First-principles data

Compound  Symmetry  Case  experimental value  Theory  Remark  Result
orthorhombic SnAg$_2$Tl$_2$S$_4$  Ibam  -  -  PBE  -  harmonic mean of the directional hole effective masses 1.208 m_0
Ruddlesden-Popper ZrSr$_2$O$_4$  -  -  -  GLLB-SC  doubtful  harmonic mean of the directional hole effective masses 1.721 m_0
monoclinic VTaO$_5$  Pm  P = 5 GPa  -  GW (G0W0@PBE)  -  calculated lowest direct bandgap 2.592 eV
bcc Co  -  -  Co (P63/mmc): bulk modulus 185 GPa (compressibility)  r²SCAN  doubtful: the cell is unstable against strain in DFT  compression modulus 202 GPa
hexagonal CrMoS$_4$  P$\bar{6}$m2  -  -  PBE  -  calculated electronic band gap 0.22 eV
trigonal GaY$_7$N$_8$  P3m1  in the unit cell of In$_7$GaN$_8$  -  PBEsol  -  calculated electronic band gap 1.11 eV
cubic ZnPtSi  F$\bar{4}$3m  -  -  PBEsol  -  volume per atom 16.2 A^3/atom
cubic Al$_{12}$Ta  Im$\bar{3}$  -  -  PBE  -  volume per atom 17.3 A^3/atom